DFT results

formula; space group; case; method; remark; result
unimolecular decomposition WF₅⁻ → F + WF₄⁻ in vacuum; -; -; ωB97M-V//ωB97X-D3(BJ); not checked against measurements; dissociation energy at 0 K 4.90 eV
clean copper (111) surface; -; ethanethiol adsorbed, 0.88 nm² cell; RPBE//r2SCAN+rVV10; not checked against measurements; adsorption energy of the intact molecule, negative when bound 0.07 eV
adsorbate-free Mo(110); -; "O atom (in CH3O; bonded to C, and to 3 Mo of the surface) of reacted Si(nPr)(OMe)3 (split into C5H13O2Si (on Mo) and CH3O (on Mo)), coverage 0.65 per nm²"; RPBE ΔSCF on r2SCAN+rVV10 geometries; "not checked against measurements; other products may be lower"; core-level O 1s binding-energy shift (relative to O bonded to C and Si in gaseous Si(nPr)(OMe)3, after adding the adsorbate-free surface's work function) -1.11 eV
reaction cyclo[CH(SiCl)CHCHCHCH]* → cyclo[CH(Si)CHCHCHCH]* + Cl* on Si-terminated C49-TiSi2(021) (axes a < c < b); -; -; optB88-vdW//rev-vdW-DF2; not checked against measurements; reaction energy at infinite separation of the adsorbed species -0.30 eV
clean ruthenium (0001) surface; -; "reaction [C2H2N3]H* + Ru(EtCp)2 → [C2H2N3]Ru(EtCp)* + EtCpH (Ru(EtCp)2 = bis(ethylcyclopentadienyl)ruthenium) at a full inhibitor layer of 1,2,4-triazole (bound by triazole → C2H3N3*; 3.8 per nm²), less one molecule per cell,, 1.57 nm² cell"; optB88-vdW//r2SCAN+rVV10; "not checked against measurements; the separated products may be too high"; reaction energy including product desorption, relative to the separated reactants 0.43 eV
surface reaction SiI₂N(C(CH₃)(NCH₃))(CH₃)(ads) → Me-amd(ads) + SiI₂(ads) on RuSi(110) (CsCl structure type, Ru/Si termination); -; Me-amd: N,N'-dimethylacetamidinate; optB88-vdW//rev-vdW-DF2; "the same calculation in rev-vdW-DF2 missed its lab check; further bonds break past the saddle"; activation energy from the adsorbed reactant 0.49 eV
Pca2₁ HfO₂ with Ce on 12.5% of the cation sites, clustered on neighbouring sites; -; stress-free, Hf28Ce4O64 cell, uniform polarization reversal with the polar and spacer layers swapping roles; r2SCAN; not checked against measurements; "energy difference between the reversed and initial states at fixed dopant positions 10.1 meV per formula unit; c-axis spontaneous polarization, half the polarization change on switching 46.0 μC/cm2"
wurtzite Al0.67Sc0.33N with Zn on 2.08% of the cation sites and Ti on 2.08% of the cation sites; -; stress-free, one quasi-random Al30Sc16TiZnN48 cell; LDA; -; c-axis longitudinal acoustic velocity with piezoelectric stiffening 8.35 km/s
rearranged F-bearing amorphous Al₂O₃ surface at an adsorbed HF coverage of 5.4 nm⁻²; -; 1.11 nm² cell; r2SCAN+rVV10; "a rebuilt layer, which a real surface needn't reach; from a provisional projection; one patch of a glass that a learned potential made"; "average ICOHP(F–Al) (added F bound to 2 Al, one or more of which sit over 0.6 Å above it) -4.61 eV; mean ICOBI bond order of F–Al bonds for an added F atom bound to 2 Al with at least one of them over 0.6 Å higher than itself 0.33"
amorphous SiO2 with 4.1 F per nm²; -; etch step (*O)2SiF2 + CH3F(g) → (*O)SiF3 + *OCH3 (CH3F breaking the Si-O back bond), at the Si that starts bonded to F at 1.56, F at 1.58, O at 1.60 and O at 1.61 Å, whose 1.61 Å bond breaks, 1.45 nm² cell; transition-state theory on HSE06-D3(BJ)//r2SCAN+rVV10 with a CCSD(T) cluster correction; "r2SCAN+rVV10 missed its lab check on barriers; one patch of a glass that a learned potential made; one site of one small amorphous model; the surface is metastable, as it has a lower form"; "base-10 logarithm of the reaction rate in s⁻¹ per unoccupied site, starting from the gaseous reactant at 1 Torr and 25 °C -38.6; base-10 logarithm of the reaction rate in s⁻¹ per unoccupied site, starting from the gaseous reactant at 1 Torr and 250 °C -21.2; base-10 logarithm of the reaction rate in s⁻¹ per unoccupied site, starting from the gaseous reactant at 1 Torr and 600 °C -11.7; log10 of the elementary-step rate constant in s⁻¹ from the adsorbed state at T = 25 °C -33.4; log10 of the elementary-step rate constant in s⁻¹ from the adsorbed state at T = 250 °C -14.4; log10 of the elementary-step rate constant in s⁻¹ from the adsorbed state at T = 600 °C -4.3"
the reaction HCN* → CN* + H* on Mo/Si-terminated tetragonal MoSi2(110); -; -; rev-vdW-DF2; not checked against measurements; reaction energy at infinite separation of the adsorbed species 0.94 eV
gaseous MoCp(CO)2; -; name: dicarbonyl(cyclopentadienyl)molybdenum; ωB97M-V//ωB97X-D3(BJ); "a ground state's spin is unsure; spin-contaminated"; ΔE for cation relaxation from the neutral equilibrium structure -0.29 eV
bixbyite In₂O₃; Ia-3; Mg_In, charge 0, spin 1/2, on the In site with 6 O at a mean 2.19 Å, about C2 symmetry, nucleus: In with 5 O at 2.12 to 2.21 Å, 2.51 Å from the atom with the most spin, mean of 2 alike; HSE06; "a lower, rearranged state exists; the isotropic part lacks core polarization"; "A_iso(¹¹⁵In) -142 MHz; ¹¹⁵In dipolar hyperfine coupling T (A∥ = A_iso + 2T) 2.03 MHz"
InGaZnO₄ (amorphous, low density, 5.53 g/cm³); -; "In atom (bonded to 6 O; 3.74 Å from the defect) at an O vacancy holding two H (charge 0; as two H on metals; the missing O was bonded to 2 In and 1 Zn; nearest metals In at 2.0 Å, Zn at 2.1 Å, In at 2.1 Å, Zn at 3.6 Å and Zn at 3.6 Å)"; r2SCAN; "not checked against measurements; a learned potential made the glass; with the core hole its sign may differ"; "initial-state contribution to the In 1s binding energy shift from the average over In atoms in the defect-free film 0.27 eV; initial-state chemical shift of the In 1s XPS binding energy from the same atom's defect-free value -0.10 eV"
OsSi; Pm-3m; Nᵢ; RPBE + defect scattering theory; "not checked against measurements; spin-orbit coupling would change it"; specific residual resistivity (dilute limit) 17.1 μΩ cm per at.%
amorphous Ta₂O₅ surface with an OH density of 4.7 nm⁻²; -; bis(cyclopentadienyl)ruthenium adsorbed, 1.27 nm² cell, gas at 10 Pa; transition-state theory on r2SCAN+rVV10; "not checked against measurements; one patch of a glass that a learned potential made; the slab has a lower form"; log10(θ) at adsorption-desorption equilibrium for the intact molecule, 250 °C, reactions ignored -2.6
gaseous Rh(thd); -; name: (2,2,6,6-tetramethyl-3,5-heptanedionato)rhodium; ωB97M-V without VV10//ωB97X-D3(BJ); "a ground state's spin is unsure; spin-contaminated"; dipole moment 0.46 D
monoclinic HfO₂; -; Hᵢ-F_O complex, charge -1, spin 1/2, on the O site with 3 Hf at a mean 2.08 Å, about C1 symmetry, nucleus: O with 3 Hf at 2.01 to 2.11 Å, 3.53 Å from the atom with the most spin; r2SCAN on HSE06 geometries; this charge is never the stable one; "electric quadrupole interaction constant eQV_zz/h of O-17 0.85 MHz; spin-up minus spin-down electron count in the atom's Voronoi cell 0.055 electrons"
amorphous In-Ga-Zn oxide (In:Ga:Zn = 1:1:2); -; "O atom (bonded to 2 In and 2 Zn; 2.86 Å from the defect) at an O vacancy holding two H (charge 0; as two H on metals; the missing O was bonded to 1 In and 3 Zn; nearest metals Zn at 1.8 Å, In at 2.1 Å, Zn at 2.1 Å, Zn at 2.6 Å and Zn at 3.5 Å)"; r2SCAN; "not checked against measurements; a learned potential made the glass; with the core hole its sign may differ"; "initial-state contribution to the O 1s binding energy shift from the average over O atoms in the defect-free film 0.43 eV; initial-state chemical shift of the O 1s XPS binding energy from the same atom's defect-free value -0.08 eV"
the 180° domain wall on (10-10) in wurtzite Ga0.750Sc0.250N; -; the zigzag inversion boundary IDB*, one random arrangement of 216 sites; r2SCAN+rVV10; "not checked against measurements; the path didn't fully converge"; average Peierls-type barrier for one-step motion of a flat domain wall 386 mJ/m²
amorphous Ga-Zn mixed oxide with a molar Ga-to-Zn ratio of 1:2; -; "O atom (of a hydroxyl; neighbours Ga at 1.92 Å (which has 4 O), Zn at 2.08 Å (4 O), Zn at 2.22 Å (5 O); H at 0.970 Å; 0.97 Å from the defect) at interstitial H (charge +1; as a hydroxyl; nearest metals Ga at 2.4 Å, Zn at 2.5 Å, Zn at 2.6 Å, Ga at 2.8 Å and Zn at 3.1 Å)"; LAK ΔSCF on r2SCAN geometries; "a learned potential made the glass; without the cell's charged background, about 0.2 eV higher per unit of positive charge"; O 1s binding energy relative to the average for oxygen in the defect-free film 2.51 eV
amorphous In-Ga-Zn oxide (In:Ga:Zn = 2:1:1); -; "O atom (bonded to 3 In and 1 Ga; 3.78 Å from the defect) at an O vacancy (charge 0; the missing O was bonded to 3 In and 1 Zn; nearest metals Zn at 1.8 Å, In at 1.9 Å, In at 2.1 Å, In at 2.2 Å and In at 3.6 Å)"; r2SCAN; "such values missed their lab check; a learned potential made the glass; includes a lasting rearrangement of the glass; the sign means little, as η is near 1"; "C_Q(¹⁷O) 2.03 MHz; ηQ 0.91"
bond-cleaving attack of HF, accompanied by H₃PO₄, on the Si–N bond of the Si3N4 cluster model SiF₃-NHSiH₃ in water; -; 3 further explicit waters, etchant at 1 mol/L, its parts already together, associative path; ωB97M-V/SMD//B3LYP-D4; this method missed its lab check; "ΔE(IM3, adduct) relative to separated reactants -131.9 kJ mol⁻¹; ΔE_elec of the product complex vs. separated reactants -128.9 kJ mol⁻¹"
gaseous Pt(CO)2(CNMe); -; name: dicarbonyl(methyl isocyanide)platinum; ωB97M-V//ωB97X-D3(BJ); -; RMS radius of the vertically ionized orbital 1.8 Å
the gas-phase dissociation Ga(OH2) → Ga + H2O; -; -; ωB97M-V//ωB97X-D3(BJ); not checked against measurements; ΔE_diss(0 K) 0.18 eV
Si-I; -; V_Si-Se_Si complex, charge +1, spin 1/2, about Cs symmetry, nucleus: Si with 4 Si at 2.36 Å, 3.81 Å from the atom with the most spin; HSE06; the isotropic part lacks core polarization; "²⁹Si A-tensor principal component of least magnitude -20.2 MHz; ²⁹Si A-tensor principal component of second-largest magnitude -21.0 MHz; largest-magnitude principal value of the ²⁹Si hyperfine tensor -34.9 MHz"
gaseous pentamethylcyclopentadiene (C5Me5H); -; "C atom (bonded to 3 C; C-C 1.35 to 1.51 Å; one of 2 alike), isolated molecule"; r2SCAN ΔSCF on r2SCAN+rVV10 geometries; -; "binding energy Eb of the carbon 1s level with respect to the vacuum level on a scale anchored to one measured peak 289.22 eV; carbon 1s core-electron binding energy shift (ΔCEBE) from C bonded to 4 H in gaseous CH₄ -1.62 eV; C 1s initial-state shift vs. C bound to 4 H in CH₄(g) 0.20 eV; core-hole screening part of the C 1s CLS relative to C coordinated to 4 H in an isolated CH₄ molecule -1.82 eV"
bare W(110); -; "reaction Hf(NMe2)4 → Hf(NMe2)3* + NMe2* (Hf(NMe2)4 = tetrakis(dimethylamido)hafnium) at a full inhibitor layer of p-toluidine (bound by toluidine → C7H8N* + ½ H2; 2.0 per nm²), 1.48 nm² cell, gas at 10 Pa"; transition-state theory on rev-vdW-DF2//r2SCAN+rVV10; "not checked against measurements; an unconfirmed saddle; the inhibitors move aside, over an unknown barrier; with estimated vibrations"; log10(k/s⁻¹) from the adsorbed state at 250 °C -13.1
the gas-phase reaction Al(CH3)2I → Al(CH3)I + CH3; -; -; CCSD(T)//PBE0-D3(BJ); not checked against measurements; enthalpy change for the reaction at 298 K 339.4 kJ mol⁻¹
near-interfacial V_O in an amorphous Al₂O₃/In₃GaZn₂O₈ bilayer, both layers amorphous; -; 1.4 Å into the amorphous Al2O3 from interface 2, total charge 0, reaction: the O vacancy + H2 → 2 H on its cations; HISS; "one path at one site in one model; not checked against measurements"; "saddle-point energy relative to the neutral site and H₂ at infinite separation 1.62 eV; energy of the final state with respect to the neutral site plus free H₂ -0.89 eV"
reaction Rh(CH3CH(CH2)CH3)F* → Rh(CH3CH(CH2)CH3)* + F* on Al/Rh-terminated RhAl(110); -; -; RPBE//rev-vdW-DF2; -; activation energy from the adsorbed reactant 0.05 eV
C14 Laves phase LuOs₂; -; -; r2SCAN+SOC + Boltzmann transport; "the same calculation in r2SCAN missed its lab check; the mean free path is too short for Boltzmann transport to be reliable"; "phonon-limited electrical resistivity along a at 295 K 160 μΩ·cm; ρc(295 K), phonon-limited 70.5 μΩ·cm; orientationally averaged phonon-limited resistivity at 295 K 112 μΩ·cm"